According to HSE06, a neutral Si antisite on the Ge site (Si_Ge) (next to 4 Ge, 5 Pd and 1 Zr) in ZrPd₃Ge₃Si (space group Pm) (32 atoms per supercell) has a density of states within about 0.4 eV of the Fermi energy of 0.367 states/eV per atom.